Q: What does DFT-r2SCAN give for FeTi10Sb5 in I422, #97?
A: The n(Sb 5p) per atom summed over filled states is 3.8 and the mean energy of the filled antimony 5p states measured from the Fermi level is -3.89 eV.